crystal; case; theory; remark; backward barrier [eV]
N vacancy near the interface of a SiO2 layer on the polar faces of Al0.25Ga0.75N; 3.9 Å into the Al0.25Ga0.75N from interface 1, the metal face, (0001), of Al0.25Ga0.75N against SiO2, total charge +1, reaction: the N vacancy + H2 → 2 H on its cations; r²SCAN; "one path at one site in one model; the H2 is bound to the site; an end point may not be fully relaxed; more than one step, with one saddle converged; a doubtful saddle; no saddle lies above both ends; the path dips below its end; not checked against measurements"; 1.68